Computed values

Compound; Symmetry; System; Method; Remark; Calculated band gap [eV]
La₂CrVO₆; R-3, #148; -; DFT (PBEsol); not the ground state; 0.0
Cs2BaSnI6; P4/m; +0.5% biaxial strain in the (001) plane; DFT (PBEsol); -; 1.5
CaCu5-type YCo₅; -; -0.75% uniaxial strain along [0001]; DFT (PBEsol); -; 0.0
K₃NbO₈; I-42m, #121; -; HSE06@PBE; -; 5.1
GaAlNP; Pmm2, #25; +1% biaxial strain in the (001) plane, other dimensions held; rSCAN; doubtful: so small a gap may close between the k-points; 0.1
fluorite-type CoSi₂; Fm-3m, #225; -3% uniaxial strain along [111]; WC; -; 0.0
Sn5SSe4; Immm; on the lattice of Ge5SSe4; DFT-LDA; -; 0.0
Mg₂SnSiO₆; R3, #146; -; DFT (r2SCAN); -; 4.0